Computed values

* SiO₂ in a low-density amorphous state, one CO2 molecule, in the ring of 9 Si and 9 O forming one cell's limiting constriction, whose centre lies 2.83 Å from the nearest atom of the undistorted network, shortest contact 2.89 Å for C···O: transition-state theory on r²SCAN+rVV10 (remark: not checked against measurements; the glass is a bond-switching model; uncertain by an order of magnitude or more; a real film may be far more permeable) decadic logarithm of the gas permeability coefficient in mol·m⁻¹·s⁻¹·Pa⁻¹ for that cell at infinite dilution and 200 °C -12.8, decadic logarithm of the gas permeability coefficient in mol·m⁻¹·s⁻¹·Pa⁻¹ for that cell at infinite dilution and 400 °C -13.4, decadic logarithm of the gas permeability coefficient in mol·m⁻¹·s⁻¹·Pa⁻¹ for that cell at infinite dilution and 900 °C -13.9
* carbon-bridged OSG (SiCOH) with bridging CH₂:O = 1:3 (model Si₃₂C₁₆O₄₈H₃₂), one Cl2 molecule: transition-state theory on r²SCAN on r²SCAN+rVV10 geometries (remark: not checked against measurements; the glass is a bond-switching model; for the intact gas, which may also react with the glass; may be too low, as a cell with no path isn't counted; uncertain by an order of magnitude or more; a real film may be far more permeable; in some cells one of the path's saddles is unconfirmed, so the barrier may be too low) decadic logarithm of the gas permeability coefficient in mol/(m s Pa), low-concentration limit, 200 °C, median of 2 model cells -46.1, decadic logarithm of the gas permeability coefficient in mol/(m s Pa), low-concentration limit, 400 °C, median of 2 model cells -37.1
* H-free amorphous silicon oxycarbide with 9 at.% C (Si₄₂C₁₀O₆₄ model), one Xe atom, bottleneck of one cell, ring = 12 Si + 1 C + 11 O, d(bottleneck center–nearest atom) = 2.75 Å in the unperturbed host, guest–host d_min = 2.95 Å for Xe···O: transition-state theory on r²SCAN+rVV10 (remark: not checked against measurements; the glass is a bond-switching model; may hold only below about 10^3 Pa; the top is approximate, as no saddle converged; uncertain by an order of magnitude or more; a real film may be far more permeable) decadic logarithm of the gas permeability coefficient in mol·m⁻¹·s⁻¹·Pa⁻¹ for that cell at infinite dilution and 25 °C -20.1
* organosilicate glass (SiCOH) with two methyl groups to three Si (modelled as Si27C18O45H54), one NH3 molecule: transition-state theory on r²SCAN on r²SCAN+rVV10 geometries (remark: not checked against measurements; the glass is a bond-switching model; uncertain by an order of magnitude or more; a real film may be far more permeable; in some cells a lower path may be missing, or what the saddle joins is unconfirmed, or the barrier is only a lower bound for its path, or the top is approximate, as no saddle converged) decadic logarithm of the gas permeability coefficient in mol/(m s Pa), low-concentration limit, 25 °C, median of 5 model cells -18.4, decadic logarithm of the gas permeability coefficient in mol/(m s Pa), low-concentration limit, 200 °C, median of 5 model cells -17.1, decadic logarithm of the gas permeability coefficient in mol/(m s Pa), low-concentration limit, 400 °C, median of 5 model cells -16.4
* amorphous SiO2 with one OH group to six Si (modelled as Si36O75H6), one HCl molecule, at one cell's bottleneck, in a ring of 7 Si and 7 O atoms, centred 2 Å from the nearest atom of the undisturbed glass, closest contact H to O 1.82 Å: transition-state theory on r²SCAN+rVV10 (remark: not checked against measurements; the glass is a bond-switching model; a lower path may be missing; uncertain by an order of magnitude or more; a real film may be far more permeable) decadic logarithm of the gas permeability coefficient in mol·m⁻¹·s⁻¹·Pa⁻¹ for that cell at infinite dilution and 200 °C -31.6, decadic logarithm of the gas permeability coefficient in mol·m⁻¹·s⁻¹·Pa⁻¹ for that cell at infinite dilution and 400 °C -26.8
* P-doped silica glass (PSG, atomic P/Si = 1/8, Si₃₂P₄O₇₄ supercell), one Cl2 molecule, bottleneck of one cell, ring = 9 Si + 1 P + 10 O, d(bottleneck center–nearest atom) = 1.9 Å in the unperturbed host, guest–host d_min = 2.76 Å for Cl···O: transition-state theory on r²SCAN+rVV10 (remark: not checked against measurements; the glass is a bond-switching model; uncertain by an order of magnitude or more; a real film may be far more permeable) decadic logarithm of the gas permeability coefficient in mol·m⁻¹·s⁻¹·Pa⁻¹ for that cell at infinite dilution and 25 °C -41.9, decadic logarithm of the gas permeability coefficient in mol·m⁻¹·s⁻¹·Pa⁻¹ for that cell at infinite dilution and 200 °C -32.5, decadic logarithm of the gas permeability coefficient in mol·m⁻¹·s⁻¹·Pa⁻¹ for that cell at infinite dilution and 400 °C -27.7, decadic logarithm of the gas permeability coefficient in mol·m⁻¹·s⁻¹·Pa⁻¹ for that cell at infinite dilution and 900 °C -22.7
* amorphous Si₄₀O₄₀N₁₈C₁₀H₁₄ cell representing SiOCN with 11 at.% H, one CO2 molecule: transition-state theory on rev-vdW-DF2 on r²SCAN+rVV10 geometries (remark: not checked against measurements; the glass is a bond-switching model; for the intact gas, which may also react with the glass; uncertain by an order of magnitude or more; a real film may be far more permeable) decadic logarithm of the gas permeability coefficient in mol/(m s Pa), low-concentration limit, 200 °C, median of 5 model cells -24.4, decadic logarithm of the gas permeability coefficient in mol/(m s Pa), low-concentration limit, 400 °C, median of 5 model cells -21.7
* Si₂₈B₆P₄O₇₅ glass (a borophosphosilicate with Si, B and P in the atomic proportions 14:3:2), one HCl molecule, bottleneck of one cell, ring = 7 Si + 2 B + 9 O, d(bottleneck center–nearest atom) = 2.1 Å in the unperturbed host, guest–host d_min = 1.95 Å for H···O: transition-state theory on r²SCAN+rVV10 (remark: not checked against measurements; the glass is a bond-switching model; for the intact gas, which may also react with the glass; the top is approximate, as no saddle converged; uncertain by an order of magnitude or more; a real film may be far more permeable) decadic logarithm of the gas permeability coefficient in mol·m⁻¹·s⁻¹·Pa⁻¹ for that cell at infinite dilution and 200 °C -21.1, decadic logarithm of the gas permeability coefficient in mol·m⁻¹·s⁻¹·Pa⁻¹ for that cell at infinite dilution and 400 °C -19.2, decadic logarithm of the gas permeability coefficient in mol·m⁻¹·s⁻¹·Pa⁻¹ for that cell at infinite dilution and 900 °C -17.2